With r²SCAN, we obtain for zinc-blende MgSe (F-43m) a band gap's slope at 300 K (by vibrations at a fixed lattice) of -0.93 meV/K, a band gap's zero point shift (by vibrations at a fixed lattice) of -169 meV and a band gap's shift at 300 K (by vibrations at a fixed lattice) of -370 meV.
Calculations on CuPt-ordered In₂AsP (R3m) with r²SCAN yield a band gap's slope at 300 K of -0.31 meV/K, a band gap's zero point shift of -52 meV, a band gap's shift at 300 K of -116 meV, a band gap's change from 0 to 300 K of -64 meV and a mean electronic permittivity of 11.10.
With r²SCAN, we obtain for SnZnSbP (Cc) a band gap's slope at 300 K of -0.29 meV/K, a band gap's zero point shift of -48 meV, a band gap's shift at 300 K of -106 meV, a band gap's change from 0 to 300 K of -58 meV and a mean electronic permittivity of 14.00.
With r²SCAN, we obtain for Al₂GaAs₃ (Cc) a band gap's slope at 300 K (by vibrations at a fixed lattice) of -0.38 meV/K, a band gap's zero point shift (by vibrations at a fixed lattice) of -68 meV and a band gap's shift at 300 K (by vibrations at a fixed lattice) of -145 meV.
With r²SCAN, we obtain for CdZn7Se8 (F-43m) a band gap's slope at 300 K (by vibrations at a fixed lattice) of -0.30 meV/K, a band gap's zero point shift (by vibrations at a fixed lattice) of -62 meV and a band gap's shift at 300 K (by vibrations at a fixed lattice) of -127 meV.
Calculations on SnO (Pmn21) with r²SCAN yield a band gap's slope at 300 K (by vibrations at a fixed lattice) of -0.59 meV/K, a band gap's zero point shift (by vibrations at a fixed lattice) of -148 meV and a band gap's shift at 300 K (by vibrations at a fixed lattice) of -281 meV.
Calculations on BaSi6ON8 (Imm2) with r²SCAN yield a band gap's slope at 300 K (by vibrations at a fixed lattice) of -0.70 meV/K, a band gap's zero point shift (by vibrations at a fixed lattice) of -468 meV and a band gap's shift at 300 K (by vibrations at a fixed lattice) of -598 meV.
With r²SCAN, we obtain for ScY₃O₆ (R3̄) a band gap's slope at 300 K of -0.89 meV/K, a band gap's zero point shift of -563 meV, a band gap's shift at 300 K of -703 meV, a band gap's change from 0 to 300 K of -140 meV and a mean electronic permittivity of 3.90.
Calculations on Al₄Bi₂O₉ (Pbam) with r²SCAN yield a band gap's slope at 300 K (by vibrations at a fixed lattice) of -0.57 meV/K, a band gap's zero point shift (by vibrations at a fixed lattice) of -412 meV and a band gap's shift at 300 K (by vibrations at a fixed lattice) of -506 meV.
Calculations on β-PbO (Pbcm) with r²SCAN yield a band gap's slope at 300 K (by vibrations at a fixed lattice) of -0.60 meV/K, a band gap's zero point shift (by vibrations at a fixed lattice) of -283 meV and a band gap's shift at 300 K (by vibrations at a fixed lattice) of -398 meV.
With r²SCAN, we obtain for Zr₃HfO₈ (P1) a band gap's slope at 300 K of -0.67 meV/K, a band gap's zero point shift of -524 meV, a band gap's shift at 300 K of -626 meV, a band gap's change from 0 to 300 K of -102 meV and a mean electronic permittivity of 5.00.
Calculations on cubic perovskite rubidium magnesium fluoride (Pm3̄m) with r²SCAN yield a band gap's slope at 300 K of -1.89 meV/K, a band gap's zero point shift of -825 meV, a band gap's shift at 300 K of -1147 meV, a band gap's change from 0 to 300 K of -322 meV and a mean electronic permittivity of 2.10.
With r²SCAN, we obtain for MgCdTeSe (R3m) a band gap's slope at 300 K (by vibrations at a fixed lattice) of -0.55 meV/K, a band gap's zero point shift (by vibrations at a fixed lattice) of -70 meV and a band gap's shift at 300 K (by vibrations at a fixed lattice) of -204 meV.
Calculations on NbRbTe₂ (P6̄m2) with r²SCAN yield a band gap's slope at 300 K (by vibrations at a fixed lattice) of -0.26 meV/K, a band gap's zero point shift (by vibrations at a fixed lattice) of -33 meV and a band gap's shift at 300 K (by vibrations at a fixed lattice) of -91 meV.
With r²SCAN, we obtain for tetragonal BaO2 (I4/mmm) a band gap's slope at 300 K (by vibrations at a fixed lattice) of 0.03 meV/K, a band gap's zero point shift (by vibrations at a fixed lattice) of -350 meV and a band gap's shift at 300 K (by vibrations at a fixed lattice) of -313 meV.
Calculations on ZnTa2O6 (P42/mnm) with r²SCAN yield a band gap's slope at 300 K (by vibrations at a fixed lattice) of -0.42 meV/K, a band gap's zero point shift (by vibrations at a fixed lattice) of -471 meV and a band gap's shift at 300 K (by vibrations at a fixed lattice) of -510 meV.
Calculations on Ca4Al6O13 (I-43m) with r²SCAN yield a band gap's slope at 300 K of -0.82 meV/K, a band gap's zero point shift of -863 meV, a band gap's shift at 300 K of -1014 meV, a band gap's change from 0 to 300 K of -151 meV and a mean electronic permittivity of 2.60.
Calculations on CuYOSe (P4/nmm) with r²SCAN yield a band gap's slope at 300 K of -0.39 meV/K, a band gap's zero point shift of -146 meV, a band gap's shift at 300 K of -212 meV, a band gap's change from 0 to 300 K of -66 meV and a mean electronic permittivity of 7.00.
With r²SCAN, we obtain for otavite (CdCO3) (R-3c) a band gap's slope at 300 K (by vibrations at a fixed lattice) of -1.03 meV/K, a band gap's zero point shift (by vibrations at a fixed lattice) of -483 meV and a band gap's shift at 300 K (by vibrations at a fixed lattice) of -679 meV.
Calculations on Cd8Te7Se (F-43m) with r²SCAN yield a band gap's slope at 300 K of -0.29 meV/K, a band gap's zero point shift of -46 meV, a band gap's shift at 300 K of -114 meV, a band gap's change from 0 to 300 K of -68 meV and a mean electronic permittivity of 7.40.
With r²SCAN, we obtain for BiO2 (C2/c) a band gap's slope at 300 K of -0.74 meV/K, a band gap's zero point shift of -383 meV, a band gap's shift at 300 K of -517 meV, a band gap's change from 0 to 300 K of -134 meV and a mean electronic permittivity of 6.30.
Calculations on rutile tin dioxide (P4₂/mnm) with r²SCAN yield a band gap's slope at 300 K of -0.54 meV/K, a band gap's zero point shift of -379 meV, a band gap's shift at 300 K of -458 meV, a band gap's change from 0 to 300 K of -79 meV and a mean electronic permittivity of 4.10. In experiments on it, the electronic permittivity is 4 (rutile, directional average).
With r²SCAN, we obtain for rock-salt YN (Fm-3m) a band gap's slope at 300 K (by thermal expansion) of 0.04 meV/K, a band gap's zero point shift (by thermal expansion) of 9 meV and a band gap's shift at 300 K (by thermal expansion) of 17 meV.
Calculations on MgZn2Te3 (Cc) with r²SCAN yield a band gap's slope at 300 K (by thermal expansion) of -0.12 meV/K, a band gap's zero point shift (by thermal expansion) of -21 meV and a band gap's shift at 300 K (by thermal expansion) of -44 meV.